| compound | space group | case | theory | remark | result |
|---|---|---|---|---|---|
| 3C-SiC | F-43m | (110) surface, 6.2 Å film, hydrogen-capped | GGA-PBEsol | - | ionization energy 5.14 eV |
| YScSi3N4O3 | Cmm2 | - | r²SCAN | doubtful: it includes the strain energy of another functional's geometry | energy of mixing from Y2Si3N4O3 and Sc2Si3N4O3 in the P-421m structure 3.279 meV/atom |
| Al₂SnO₅ | Cmcm | - | GGA-PBEsol | - | mean electron effective mass 0.38 m_e |
| ordered In₀.₅Al₀.₅P | P-4m2 | neutral V_P (next to 4 Al), 32-atom supercell, referenced to the pure elements | PET-OMat-S (machine-learned potential) | - | formation energy 3.82 eV |
| GaBSb2 | R3m | (11-20) surface, 6.1 Å film | GGA-PBEsol | - | electron affinity 3.95 eV |
| zircon-type lutetium orthovanadate | I4₁/amd | (110) surface, 7.4 Å slab | GGA-PBEsol | - | mean distance to the nearest neighbour 1.791 Å; distance between the film's outermost nuclei 6.861 Å; shortest distance between two atoms 1.703 Å |
| TaMoS3Se | P3m1 | neutral S vacancy (site 2 of 3), 24-atom cell | PBE+D3(BJ) | - | mean outward shift of the defect site's first shell of neighbours -0.019 Å; largest shift of a host atom 0.049 Å |
| α-Si3N4 | P31c | neutral N vacancy (site 3 of 4), 28-atom cell | LDA | doubtful | net spin moment of the cell 0.500 μB; largest spin moment on one atom 0.153 μB |